DFT results

NiVO4(001) surface (space group C2/m) | the study of adsorption in HSE06 (starting from r²SCAN's structures) | HSE06 adsorption energy of OH 2.52 eV
mullite-type Bi2Ga4O9(001) surface | the study of adsorption in HSE06 (starting from r²SCAN's structures) | HSE06 adsorption energy of OH 2.22 eV
DyNbO4 (space group C2/c), (010) surface | the study of adsorption in HSE06 (starting from r²SCAN's structures) | HSE06 adsorption energy of OH 2.25 eV
monoclinic AlNbO4(001) surface | the study of adsorption in HSE06 (starting from r²SCAN's structures) | HSE06 adsorption energy of OH 1.97 eV